Computed values

PBEsol ΔSCF on HSE06 geometries gives a Si atom (bonded to 3 O at 1.62 to 1.64 Å and 1 Si at 2.38 Å; 1.4 Å from the defect's centre; 3.7 Å into the amorphous SiO2 from the interface) at an O vacancy (charge 0; 5.1 Å into the amorphous SiO2 from the interface) in a stack of (111)Si/SiO₂ structure (remark: atoms' shifts narrowly missed their lab check; one small model of the interface; the frozen core made Si's shifts 12% too large in test molecules) a Si 2p chemical shift relative to the same atom in the absence of the defect of -0.56 eV, an initial-state contribution to the Si 2p core-level shift relative to the same atom without the defect of -0.14 eV and a Si 2p ΔBE, final-state part (with defect minus without, same atom) of -0.42 eV.